Calculations on gaseous Ge2H4⁻ (doublet, anion of: digermene) with ωB97X-D3(BJ) yield a Hirshfeld (stockholder) charge of each GeH₂ group of -0.50 e and a Hirshfeld spin population ρs of each GeH₂ group of 0.50.